Formula & System & Method & Magnetic moment within the Hf's atomic spheres (at 143.48 fs) [μB] & Magnetic moment within the Hf's atomic spheres (at 187.42 fs) [μB] & Magnetic moment within the Hf's atomic spheres (at 246.3 fs) [μB] \\
\hline
bare monoclinic HfO2(-111) & recoil ejection of Hf from the surface, kick along the outward normal to the Hf atom, which has 6 Hf-O bonds to the surface and lies 0.91 Å below the highest atom, 1.31 nm² cell at 0 K, one trajectory after a recoil of 17.38 eV & r2SCAN molecular dynamics & 0.00 & 0.00 & 0.00 \\